formula & space group & case & method & energy of formation [eV per atom] & measured \\
\hline
orthorhombic RbInH$_2$ & No. 62 & - & r2SCAN meta-GGA & -0.23 & - \\
triclinic TlYI$_4$ & No. 2 & - & r2SCAN meta-GGA & -1.32 & - \\
BaPb2I6 & P-62m & - & vdW-DF-cx & -0.96 & - \\
Ca3Bi6Te2Cl8 & C2/m & no spin & r²SCAN+rVV10 & -1.51 & - \\
tetragonal Na$_3$CaCoFe$_3$O$_8$ & No. 81 & - & r2SCAN meta-GGA & -1.84 & - \\
tetragonal Cs$_2$AgCoBr$_6$ & No. 139 & - & r²SCAN+rVV10 & -1.15 & - \\
AlI2Br & C2/m & - & r²SCAN+D4 & -0.90 & - \\
tetragonal CsNbO$_3$ & No. 99 & - & r2SCAN meta-GGA & -2.68 & - \\
rhombohedral Ac$_3$BiTe$_6$ & No. 167 & - & r²SCAN+D4 & -1.42 & - \\
hexagonal YScSeS & No. 186 & - & DFT (PBE) & -1.86 & - \\
monoclinic FeVO$_3$F & No. 9 & - & r²SCAN+U & -2.27 & - \\
triclinic Na$_5$LiSi$_2$O$_7$ & No. 1 & - & r2SCAN meta-GGA & -2.40 & - \\
hexagonal AgMoF$_8$ & No. 173 & - & r²SCAN+U & -2.10 & - \\
cubic Rb$_2$SeCl$_6$ & No. 225 & - & r2SCAN meta-GGA & -1.33 & - \\
cubic Zr$_3$Pt$_4$Sb$_4$ & No. 215 & - & r2SCAN meta-GGA & -0.99 & - \\
monoclinic AsHBr$_2$ & No. 4 & - & r²SCAN+D4 & -0.30 & - \\
Na2Li2PbO4 & Cmcm & - & r2SCAN meta-GGA & -1.57 & - \\
BaFe2Se4 & I4/m & - & r2SCAN meta-GGA & -1.02 & - \\
rhombohedral Sr$_2$AlTaO$_6$ & No. 148 & - & DFT (PBE) & -3.06 & - \\
orthorhombic Ca$_2$Rh$_5$B$_4$ & No. 69 & - & r2SCAN meta-GGA & -0.69 & - \\
C15 TaV$_2$ & No. 227 & - & DFT (PBE) & -0.11 & - \\
orthorhombic As$_2$O$_3$ & No. 42 & - & r²SCAN+D4 & -1.20 & As2O3 (phase not stated): formation enthalpy -157 kcal/mol, or -1.362 eV/atom (298 K) \\
rhombohedral Cr$_2$O$_3$ & No. 148 & - & PBE+U & -2.24 & Cr2O3 (trigonal, R-3c): formation enthalpy -1141 kJ/mol \\
cubic Rb$_3$Bi & No. 225 & - & r²SCAN+rVV10 & -0.48 & - \\